Simulation summary

Crystal  Space group  System  Functional  Remark  Result
HBr/m-WO$_3$(001) at a coverage of 3.7 HBr per nm², starting from the clean surface  -  removal of one surface atom as WO2Br2(g), cell area 1.08 nm²  HSE06//r2SCAN+rVV10  not checked against measurements; an upper bound  energy of removal at the most favourable site found, using surface ligands where any are needed 2.50 eV
perovskite (CaTiO$_3$)_8 cell with In occupying 1 and Nb occupying 1 of the Ti positions  -  stress-free P1 cell, most stable ordering found, pseudocubic frame with a ≤ b ≤ c  PBEsol on r2SCAN+rVV10 geometries  this method missed its lab check  optical relative permittivity parallel to a 5.75; high-frequency relative permittivity ε$_∞$ in the b direction 5.71; ε$_∞$ along c 5.65
antiparallel bilayer of MgBr2 on GaSe with its upper layer shifted 5/6 of the cell's long diagonal from AbbA AcB stacking  -  letters read from the bottom, capitals for anions, all layers strained to one lattice, AbbA BaC stacking at 1/3  r2SCAN+rVV10  not checked against measurements  energy difference from the AbbA BaC stacking order 34.96 meV per unit cell; vertical separation between the closest atomic planes of neighboring layers 3.682 Å; electrostatic potential difference (vacuum above minus vacuum below) 59.4 mV
O vacancy near the interface of a-HfO$_2$ on ML WS$_2$  -  a-HfO$_2$ side, 4.3 Å from interface 2, site with 4 Hf nearest neighbors  TASK  one site in one model; one charge is only metastable; the same calculation in HSE06 missed its lab check  (+1/0) charge transition level above the VBM of monolayer WS$_2$ 2.65 eV
[CH3][N]1[SiH]2[N]([CH3])[C]12[CH3] adsorbed on Ni/Si-terminated NiSi(010) (axes b < a < c)  -  -  rev-vdW-DF2  a pose with a barely broken bond is lower; some starts fell apart, so it may be short-lived  shortest Si–Ni bond length between adsorbate and surface 2.22 Å; shortest N–Si bond length between adsorbate and surface 1.89 Å; shortest C–Si bond length between adsorbate and surface 2.04 Å; longest C–N bond in the adsorbed species 1.57 Å; longest N–Si bond in the adsorbed species 1.93 Å; adsorbate Si–H bond length 1.50 Å
baddeleyite-type HfO$_2$  -  sulfur-tantalum pair (S$_{O}$–Ta$_{Hf}$), charge 0, spin 1/2, on the O site with 3 Hf at a mean 2.08 Å, about C1 symmetry, nucleus: O with 1 Ta at 2.11 Å and 3 Hf at 2.15 to 2.24 Å, 2.11 Å from the atom with the most spin  r2SCAN on HSE06 geometries  in a test radical the isotropic part was over 25% off the all-electron value  ¹⁷O A$_{iso}$ -3.10 MHz; ¹⁷O dipolar hyperfine coupling T (A∥ = a$_{iso}$ + 2T) -3.05 MHz
reaction Ru(C6H6)(chd)* → Ru(C6H6)* + chd* on Ru(10-15) precovered with 1.2 chd per nm²  -  1.69 nm² cell, chd: 1,3-cyclohexadiene  rev-vdW-DF2  this method missed its lab check on clean surfaces' barriers; DFT didn't follow the whole path; it binds differently on the clean surface  ΔΔE_TS (covered − clean, each vs. gas phase) 0.58 eV
α-Al$_2$O$_3$  -  hafnium-silicon pair (Hf$_{Al}$–Si$_{Al}$), charge 0, atom: Hf with 6 O at 2.02 to 2.17 Å and 1 Si at 2.52 Å, part of the defect  PBEsol ΔSCF on r2SCAN geometries  such values missed their lab check, which had only other elements; the frozen core may make Hf's shifts 10 to 20% too large  ΔE$_B$(Hf 4f) relative to Hf_Al (q = +1) -2.11 eV
NiSi2  Fm-3m  Cd on Si's site, rich limits set by the pure elements or spontaneous vacancies, ignoring other compounds  PBEsol on r2SCAN geometries  not checked against measurements  Cd impurity formation energy in the Ni-rich limit, referenced to bulk Cd 0.09 eV; Cd impurity formation energy in the Si-rich limit, referenced to bulk Cd 0.77 eV
dissociation of adsorbed Al(CH$_3$CH(CH$_2$)CH$_3$)3 into Al(CH$_3$CH(CH$_2$)CH$_3$)2* plus CH$_3$CH(CH$_2$)CH$_3$* on mixed Al/Ni-terminated NiAl(110) preloaded with 7.3 CO per square nanometre  -  A = 1.64 nm²  RPBE//rev-vdW-DF2  it may split as it lands; the barrier may be far too high, as the top wasn't joined to the reactant; no saddle, as the path falls straight to the products; the reactant is unbound in this method, so this means little  energy barrier of the proposed pathway from the adsorbed reactant 1.53 eV
pristine Al(111) after an uptake of 1.2 Cl atoms nm⁻²  -  recoil ejection of AlCl from the surface, kick along the outward normal to the group fragment of 1 Al and 1 Cl as a whole, which has 6 Al-Al bonds to the surface and whose Al lies 2.18 Å below the highest atom, 0.83 nm² cell at 0 K, one trajectory after a recoil of 2.819 eV  r2SCAN molecular dynamics  -  magnetic moment within the fragment of 1 Al and 1 Cl's atomic spheres (at 17.19 fs) 0.00 μB; magnetic moment within the fragment of 1 Al and 1 Cl's atomic spheres (at 35.85 fs) 0.00 μB; magnetic moment within the fragment of 1 Al and 1 Cl's atomic spheres (at 57.03 fs) 0.00 μB; magnetic moment within the fragment of 1 Al and 1 Cl's atomic spheres (at 80.34 fs) 0.00 μB; magnetic moment within the fragment of 1 Al and 1 Cl's atomic spheres (at 115.4 fs) 0.00 μB; magnetic moment within the fragment of 1 Al and 1 Cl's atomic spheres (at 162.15 fs) 0.00 μB
rutile TiO$_2$  P4$_2$/mnm, tetragonal  osmium dopant on a titanium site, overall spin moment 0 μB when the defect charge is +4, 1 μB when it is +3  HSE  an unsure charge correction; depends on the cell's size; such barriers missed their lab check, and real ones can be far lower  Marcus barrier for conduction-band electron capture by the +4 charge state 1.09 eV
Ge$_4$SeS$_3$  P$\bar{1}$, triclinic  molybdenum dopant on a germanium site, ordered compound, not a random alloy, Wyckoff site 2i, 3 × S at d$_{avg}$ = 2.44 Å  G₀W₀@r2SCAN + r2SCAN+rVV10 relaxation energies  a charge may not be stable; less sure for a partly filled d or f shell; not converged with the cell's size; not checked against measurements  (-/2-) defect level above the top of the valence band 1.32 eV
amorphous Ga-Zn-O with Ga:Zn = 1:5  -  O atom (bonded to 2 Ga and 1 Zn at 1.84 to 1.94 Å), undefected host, quenched structure no. 7  r²SCAN  such values missed their lab check; a learned potential made the glass  ¹⁷O quadrupole coupling constant (C_Q) 5.44 MHz; asymmetry parameter η of the electric field gradient tensor 0.72
wurtzite ZnO  P6$_3$mc, hexagonal  arsenic dopant on a zinc site, overall spin moment 0 μB when the defect charge is +3, 1 μB when it is +2  HSE06 + one-dimensional multiphonon theory  one charge is never the lowest (negative U); from an extrapolated curve; near or past the s-wave limit, so it only shows fast capture; such values missed their lab check badly, and real capture can be far faster  σ$_n$(T = 300 K) for direct multiphonon capture of an electron at a defect of charge +3 5.8e-13 cm²; σ$_n$(T = 150 K) for direct multiphonon capture of an electron at a defect of charge +3 2.9e-13 cm²; σ$_n$(T = 450 K) for direct multiphonon capture of an electron at a defect of charge +3 9.3e-13 cm²; electron capture coefficient C$_n$ at 300 K by direct multiphonon capture, initial charge state +3 1.4e-05 cm³/s; E$_a$ of the electron capture cross section around 300 K, defect initially in charge state +3 0.03 eV
Ge(110) with one F bonded to every outermost Ge atom  -  etch step (*Ge)(*GeF)GeF2 + F(g) → (*Ge)GeF3 + *GeF• (F• breaking the Ge-Ge chain bond; once the site has reacted with 1 F2), cell area 1.36 nm²  RPBE//r2SCAN+rVV10  not checked against measurements  E(product) − E(separated reactants) -2.78 eV; ΔE$_{rxn}$ (separated reactants → product, most favourable site found) -2.88 eV